With r²SCAN, we obtain for DyCo2Si2 (space group I4/mmm) a PDOS(E_F) of dysprosium 5d orbitals per eV per atom of Dy of 0.45, a PDOS(E_F) of cobalt 3d orbitals per eV per atom of Co of 0.57 and a PDOS(E_F) of silicon 3p orbitals per eV per atom of Si of 0.17.

With r²SCAN, we obtain for Sr2PtSn2 (space group C2/m) a formation energy per atom of -0.86 eV/atom.

With r²SCAN+rVV10 shifted to the HSE06 gap, we obtain for C26H39Cl2DyN2O4 (space group C2) (remark: 4f levels left out) a threshold energy for direct absorption of 1 per micrometer of 4.44 eV, a computed blueshift of the absorption onset from the bandgap of 0.42 eV, a threshold energy for direct absorption of 10 per micrometer of 4.50 eV, an α_dir(589 nm) of 0.00 per μm and an ideal solar cell efficiency η (thickness L = 0.5 μm, direct absorption) of 0.0 %.

With r²SCAN, we obtain for Ta3RhBe8 (space group P3m1) an average volume per atom of 10.9 Å3/atom.